When PaCl$_5$ [C2/c] is calculated with r2SCAN+rVV10, the electron effective mass is 32.00 mₑ.